Calculated properties

rev-vdW-DF2 run on the reaction MoO(OH)* → MoO* + OH* on Mo(321) finished: breaking Mo-O bond distance at the TS = 2.82 Å, ν_imag of the transition state (magnitude, slab frozen) = 159 cm-1, Bader charge on the adsorbate in the transition state (net) = -1.37 e, ΔE_ZPE‡ for the forward reaction = -0.04 eV